Simulation summary

| crystal | system | theory | remark | result |
|---|---|---|---|---|
| periodic (111) heterostructure of alternating B1-phase MgO and ZnO layers | (m, n) = (2, 2) cation layers, stress σ = 0, space group R-3m | HSE06 on r²SCAN+rVV10 geometries | not checked against measurements | theoretical bandgap 4.17 eV |
| amorphous Si2N2O surface with 1.7 NH2/nm², 3.4 OH/nm² and 3.4 NH/nm² | etch step (*O)Si(OH)3 + H2O(g) → *OH + Si(OH)4(g) (H2O breaking the last Si-O back bond; once the site has reacted with 2 H2O), four-coordinate Si site, Si-O = 1.62/1.62/1.63/1.63 Å in the initial state, 1.62 Å bond dissociates, 1.18 nm² periodic cell | transition-state theory on RPBE//r²SCAN+rVV10 | r2SCAN+rVV10 missed its lab check on barriers; its edge-sharing tetrahedra may be unusually reactive; one patch of a glass that a learned potential made; one site of one small amorphous model; the surface is metastable, as it has a lower form | decadic logarithm of the barrier-crossing frequency per vacant site in s⁻¹ from the gas at 1 Torr and 25 °C -24.4; decadic logarithm of the barrier-crossing frequency per vacant site in s⁻¹ from the gas at 1 Torr and 250 °C -13.4; decadic logarithm of the barrier-crossing frequency per vacant site in s⁻¹ from the gas at 1 Torr and 600 °C -7.4 |